r2SCAN+rVV10 gives SiH3(NMe2) adsorbed on bare Si(100), with buckled dimers (p(2×2)) (coverage 0.85 per nm², reacted: split into SiH3 (on Si) and C2H6N (on Si), 1 Si-N bond opened) (remark: this method missed its lab check; other products may be lower) a reactive adsorption energy from the gas (negative if exothermic) of -2.52 eV. r2SCAN+rVV10 gives acetone adsorbed on amorphous SiO2 with 4.1 Si-CH3 per nm² (coverage 0.69 per nm², reacted: C4H9O (with CH3 from the surface, on Si)) (remark: not checked against measurements; one small patch, and a learned potential made the glass; other products may be lower) a reactive adsorption energy from the gas (negative if exothermic) of -1.66 eV.